Simulation summary

1. β-Si3N4 in P63/m, Ta at an interstitial site, charge -2, spin 1/2, about C1 symmetry, nucleus: Ta with 5 N at 2.39 to 2.69 Å and 3 Si at 2.46 to 2.70 Å, part of the defect and with the most spin: HSE (remark: transition-metal guests' couplings missed their lab check; a lower, rearranged state exists; much of the isotropic part may be the PAW potential's error; the PAW potential made test molecules' isotropic parts too large; the orbital term is left out, and may be large; the isotropic part lacks core polarization; in a test radical the isotropic part was over 25% off the all-electron value) principal ¹⁸¹Ta HFCC (lowest in magnitude) 694 MHz, intermediate-magnitude principal value of the ¹⁸¹Ta hyperfine coupling tensor 734 MHz, ¹⁸¹Ta A-tensor principal component with the largest absolute value 741 MHz